Computed values

When an unsupported w-AlN(11-20) film (P6_3mc, 10 cation layers) (bare slab subjected to a biaxial strain of -2%) is calculated with r2SCAN+rVV10 (remark: the same calculation in HSE06 missed its lab check; the k-mesh can miss a band edge), the ionization energy (IE) from the bulk VBM to the mean vacuum level of the two faces is 6.06 eV.